crystal  space group  system  method  result  experiment
MgZnGeO4  Imma, no. 74  -  rigid-ion Morse (force field)  bulk modulus 177 GPa  -
rock-salt PbSe  Fm-3m, no. 225  (110)-oriented surface, d_slab = 13.2 Å  r2SCAN meta-GGA  electron affinity 3.6 eV  PbSe (Fm-3m): electron affinity 4.2 eV
MgSiN2  P3m1  S substituting for N (3-fold site), 1 in 18  GGA-PBEsol  substitution energy 2.0 eV  -
ordered ZnS0.5Se0.5  Pmc21, no. 26  -  PBE0@PBE  theoretical smallest direct gap 3.342 eV  -
Ba2SnTiO6  Amm2, no. 38  v_Ba⁰, 30-atom supercell  HSEsol  theoretical widest gap near the Fermi level 3.263 eV; theoretical gap between filled and empty levels 0.000 eV; largest spin moment on one atom 0.233 μB  -
Ge2Si  C2/c, no. 15  (001)-oriented surface, 16.2 Å thick hydrogen-passivated film  GGA-PBEsol  surface energy relative to the bulk and H2 molecules 0.245 J/m²  -
beta-Ge3N4  P63/m  -  PBE+D3(BJ)  theoretical band gap 2.1 eV  -
ordered Sc0.6In0.4N  Immm, no. 71  (010)-oriented surface, d_slab = 4.5 Å  GGA-PBEsol  electron affinity 2.6 eV  -
CdZn2Te3  P3m1  -  GGA-PBE  formation energy -0.4 eV/atom  -
Li2CuAuO2  Fmmm, no. 69  -  GGA-PBEsol  formation energy -1.1 eV/atom  -
SrPd2As2  P4/mmm, no. 123  -  GGA-PBE  density of states within about 0.4 eV of the Fermi level 0.426 states/eV per atom  -
ordered Sb2Te0.75S2.25  -  sheet  PBE0@PBE  theoretical band gap 2.1 eV  -